When hexagonal Pt$_{2}$B(0001) on top of orthorhombic Si$_{2}$CN$_{4}$(100) is calculated with r2SCAN+rVV10 with HSE06 band edges (remark: this method failed a lab check: a barrier's change between two metals on one substrate), the φ$_{Bn}$ is 3.62 eV and the φ$_{Bp}$ is 2.15 eV.
When ML GaS supported on Pd(111) is calculated with r2SCAN+rVV10 with HSE06 band edges (remark: this method failed a lab check: a barrier's change between two contacts, against spectra), the φ$_{Bn}$ is 1.15 eV and the φ$_{Bp}$ is 2.13 eV.
When CuZn(110) on K2NiF4-type Sr$_{2}$TiO$_{4}$(001) is calculated with r2SCAN+rVV10 with HSE06 band edges, the φ$_{Bn}$ is 1.41 eV.
We ran r2SCAN with HSE06 band edges on the NiSi/BeTe(110) interface (remark: this method failed a lab check: a barrier's change between two contacts on one III–V crystal; this method failed a lab check: a barrier's change between two nitrides or other such compounds on Si or Ge) and found that its φ$_{Bn}$ is 1.87 eV and its φ$_{Bp}$ is 0.543 eV.
When Td-WTe$_{2}$(001) on top of trigonal Mg$_{3}$Nb$_{6}$O$_{11}$(0001) is calculated with r2SCAN+rVV10 with HSE06 band edges (remark: this method failed a lab check: a barrier's change between two metals on one substrate), the φ$_{Bn}$ is 0.754 eV and the φ$_{Bp}$ is 0.427 eV.
We ran r2SCAN with HSE06 band edges on the V$_{3}$Si/Si(110) interface and found that its φ$_{Bn}$ is 0.406 eV and its φ$_{Bp}$ is 0.713 eV.
We ran r2SCAN+rVV10 with HSE06 band edges on cubic TmAu(110) on top of trigonal BaMg$_{2}$Sb$_{2}$(10$\bar{1}$1) (remark: this method failed a lab check: a barrier's change between two metals on one substrate; 4f levels left out) and found that its φ$_{Bn}$ is 0.224 eV and its φ$_{Bp}$ is 0.942 eV.
When Fm-3m Al(110) on C2/m BaBiO3(10-1) is calculated with r2SCAN+rVV10 with HSE06 band edges (remark: this method failed a lab check: a barrier's change between two metals on one substrate), the φ$_{Bn}$ is -0.329 eV and the φ$_{Bp}$ is 0.917 eV.
When the Si$_{0.7}$Er$_{0.3}$O$_{1.85}$/GaN heterojunction is calculated with r2SCAN with hybrid band edges (remark: a learned potential made the glass; this method failed a lab check: barrier for electrons; 4f levels left out), the conduction band offset of Si$_{0.7}$Er$_{0.3}$O$_{1.85}$ with respect to GaN is 3.38 eV.
We ran r2SCAN+rVV10 with HSE06 band edges on orthorhombic CaTi$_{2}$O$_{4}$(001) on top of cubic LiBr(110) (remark: this method failed a lab check: a barrier's change between two metals on one substrate) and found that its φ$_{Bn}$ is 1.36 eV and its φ$_{Bp}$ is 4.77 eV.
We ran r2SCAN with HSE06 band edges on the Dy/CdS(000$\bar{1}$) interface (remark: this method failed a lab check: a barrier's change between two contacts on one III–V crystal; this method failed a lab check: a barrier's change between two nitrides or other such compounds on Si or Ge; 4f levels left out) and found that its φ$_{Bn}$ is 0.0340 eV and its φ$_{Bp}$ is 2.13 eV.
When ML SnS$_{2}$ supported on Cd(0001) is calculated with r2SCAN+rVV10 with HSE06 band edges (remark: this method failed a lab check: a barrier's change between two contacts, against spectra), the φ$_{Bn}$ is 0.120 eV and the φ$_{Bp}$ is 2.34 eV.